According to r²SCAN+rVV10, the ligand transfer F* + ZrCl4 → Cl* + ZrFCl3, which hands Cl to a top Li atom (originally bonded to 5 F) on (100) facet of LiF (1.18 nm² cell) has a new chlorine–lithium bond length in the product of 2.37 Å.